{"compound": "BP3N6", "space_group": "P21/c", "method": "r²SCAN + spin-orbit coupling", "spin-splitting energy ΔE (VB) [meV]": 0.00, "VB spin-splitting coefficient α [eV Å]": 0.00, "conduction-band spin splitting Δc [meV]": 0.00, "linear spin-splitting coefficient of the conduction band [eV Å]": 0.00}
{"compound": "C10H8N12O2Zn2", "space_group": "C2/c", "method": "r²SCAN + spin-orbit coupling", "spin-splitting energy ΔE (VB) [meV]": 0.00, "VB spin-splitting coefficient α [eV Å]": 0.00, "conduction-band spin splitting Δc [meV]": 0.00, "linear spin-splitting coefficient of the conduction band [eV Å]": 0.00}
{"compound": "sodium triselenide", "space_group": "Pnma", "method": "r²SCAN + spin-orbit coupling", "spin-splitting energy ΔE (VB) [meV]": 0.00, "VB spin-splitting coefficient α [eV Å]": 0.00, "conduction-band spin splitting Δc [meV]": 0.00, "linear spin-splitting coefficient of the conduction band [eV Å]": 0.00}
{"compound": "RbAuPSeS2", "space_group": "C2/m", "method": "r²SCAN + spin-orbit coupling", "spin-splitting energy ΔE (VB) [meV]": 0.00, "VB spin-splitting coefficient α [eV Å]": 0.00, "conduction-band spin splitting Δc [meV]": 0.00, "linear spin-splitting coefficient of the conduction band [eV Å]": 0.00}